Calculated properties

Q: What does r2SCAN on r2SCAN+rVV10 geometries give for a Ti atom (in C4H11O3Ti; bonded to 3 O, and to 2 O of the surface) of the adsorbed product of the step O-Ti(OEt)3* + H2O → O-Ti(OH)(OEt)2* + EtOH (earlier: Ti(OEt)4 monomer binds at O-H and loses OEt as EtOH) on hydroxylated anatase TiO2(001) slab with 4.7 terminally bound OH per nm² of surface (at a coverage of 0.78/nm²) (remark: the real surface's full reconstruction is left out; the product may have lower forms)?
A: The Bader charge on Ti in the ground state is 2.26 e, the Bader charge on core-ionised Ti, counting the hole's positive charge is 2.06 e and the extra electrons in the adsorbate's Bader volumes with the core hole relative to the ground state (overestimate of charge transfer) is 0.50.